Simulation summary

Task: estimate the LDA result for Ga5N6Y [#156].
Answer: formation energy from the elements -0.88 eV/atom

Q: What does r2SCAN give for 2H-CuAlO2 [P63/mmc]?
A: The wavenumber of the lowest-lying optical phonon at the Brillouin zone centre (negative if imaginary) is 76.73 cm⁻¹.

Q: What does PBE give for Si2TaZr [#25] (in the unit cell of TiTaSi2)?
A: The DOS within ~0.2 eV of EF is 0.506 states/eV per atom.

Q: What does PBEsol give for GaIn2P3 [#119] ((110) biaxial strain, ε∥ = -3%, ε⊥ = 0)?
A: The hole conductivity effective mass (directional harmonic mean) is 0.175 m0, the ΔE vs. the undeformed cell is 23.14 meV/atom and the ⟨σ∥⟩ (tension positive) is -5.523 GPa.